- chlorinated monoclinic HfO2(-111), with 2.3 terminal Cl and 6.9 bridging Cl per nm², reaction Ru(tmm)(CO)3 → Ru(tmm)(CO)2* + CO (Ru(tmm)(CO)3 = tricarbonyl(trimethylenemethane)ruthenium), 1.31 nm² cell, gas at 10 Pa: transition-state theory on rev-vdW-DF2//r2SCAN+rVV10 (remark: this method missed its lab check on sticking probabilities; includes the strain of a crowded layer) activation energy of the reaction from the adsorbed state, from the local Arrhenius slope at 250 °C 1.83 eV, common logarithm of the forward reaction rate coefficient (per second, from the adsorbed state) at 250 °C -3.5, log10 of the reverse rate constant in s⁻¹ at 250 °C 7.9, log10 of the reaction probability per surface collision at 250 °C -17.4
- bare W(110) surface, reaction Mo(cht)(CO)3 → C10H7MoO3* + H* (by C-H scission; Mo(cht)(CO)3 = tricarbonyl(cycloheptatriene)molybdenum) at a full inhibitor layer of butanethiol (bound by BuSH → C4H9S* + ½ H2; 6.1 per nm²), 1.48 nm² cell, gas at 10 Pa: transition-state theory on optB88-vdW//r2SCAN+rVV10 (remark: not checked against measurements; from a constrained structure, not a true saddle; its electronic state is in doubt; the final products' energy is unknown; the inhibitors move aside, over an unknown barrier; with estimated vibrations) log10(net TOF / s⁻¹) at 150 °C, without competing reactions -88.1, log10(net TOF / s⁻¹) at 250 °C, without competing reactions -72.2, log10(net TOF / s⁻¹) at 350 °C, without competing reactions -61.3
- pristine TiN(100), Mo(CO)6 adsorbed on a full inhibitor layer of acetic acid (bound by AcOH → C2H3O2* + ½ H2; 5.6 per nm²), less one molecule per cell,, 1.78 nm² cell: rev-vdW-DF2//r2SCAN+rVV10 (remark: not checked against measurements) adsorption energy of the intact molecule, negative when bound -0.71 eV
- bare Cu(111) surface, reaction Ru(tmm)(CO)3 → Ru(CO)3* + tmm* (Ru(tmm)(CO)3 = tricarbonyl(trimethylenemethane)ruthenium), 0.88 nm² cell: r2SCAN+rVV10 (remark: this method missed its lab check on barriers; a lower, reacted state exists; crowded by its periodic images; the saddle covers only part of the step; the saddle may be that of another motion) E$_a$ from the adsorbed state 0.21 eV